Calculated properties

## potassium chloroaurate (P2_1/c)
DFT-HSE06 results
calculated minimum direct energy gap: 2.891 eV

## Sn3Se4, tin-site bismuth (BiSn) (site 1 of 2) in a sheet, 1 in 12
r2SCAN+SOC results
remark: doubtful: the cells may differ in a second way, such as a distortion that only some of them made, so their differences needn't come from the stated change
N(E) within ~0.4 eV of EF: 0.393 states/eV per atom